Compound	Space group	System	Theory	Result
Sc4CNO2	I4/mmm	-	r²SCAN	ρ(300 K) 14.9 μΩ·cm
LaPdNiZn	R3m	-	HSE	volume 19.5 A^3/atom
Cs2OsO2Cl4	C2/m	-	HSE	ΔHf -1.35 eV per atom
CaNi3Al2	P6/mmm	pressurized to 4 GPa	r²SCAN	unit-cell parameter a 5.172 Å; lattice parameter c 3.731 Å; density 5.189 g/cm³; ⟨dNN⟩ 2.489 Å; minimum distance from Ni to its nearest neighbors 2.389 Å; distance from nickel to the furthest atom in its first coordination sphere 2.586 Å